First-principles data

Within TASK on r2SCAN geometries, BP:Si (F-43m, [Si] = 1.3×10²¹ cm⁻³, 3.12% of the B sublattice) (periodic array of neutral dopants, at the undoped r2SCAN lattice, no spin-orbit coupling) (remark: the same calculation in HSE06 missed its lab check) is found to have an optical effective mass (undoped host with as many electrons in rigid bands) of 0.387 m_e and a unscreened plasma energy (undoped host with as many electrons in rigid bands) of 2.19 eV.
Si3Ge (P-4m2) with Sb on 1.04% of the Si sites (3.8×10²⁰ cm⁻³) (ordered alloy, periodic array of neutral dopants, site beside 2 Si and 2 Ge, at the undoped r2SCAN lattice, site symmetry mm2, no spin-orbit coupling) was studied in DFT (r2SCAN) (remark: the same calculation in HSE06 missed its lab check; another form is close in energy, and other methods may prefer it; the sampled k-points may miss some valleys), where its optical effective mass (undoped host with as many electrons in jellium) equals 0.432 m_e and its unscreened plasma energy (undoped host with as many electrons in jellium) equals 1.10 eV.
Within HSE06 on r2SCAN geometries, As-site-doped BAs (F-43m) with 5.7×10²⁰ Si atoms per cm³ (1.56% of that sublattice) (periodic array of neutral dopants, at the undoped r2SCAN lattice, no spin-orbit coupling) (remark: this method missed its lab check) is found to have an optical effective mass (undoped host with as many holes in rigid bands) of 0.334 m_e and a unscreened plasma energy (undoped host with as many holes in rigid bands) of 1.53 eV.
BAs:Sn (F-43m, [Sn] = 2.3×10²¹ cm⁻³, 6.25% of the B sublattice) (periodic array of neutral dopants, at the undoped r2SCAN lattice, no spin-orbit coupling) was studied in TASK on r2SCAN geometries (remark: the same calculation in HSE06 missed its lab check), where its optical effective mass (undoped host with as many electrons in rigid bands) equals 0.388 m_e and its unscreened plasma energy (undoped host with as many electrons in rigid bands) equals 2.85 eV.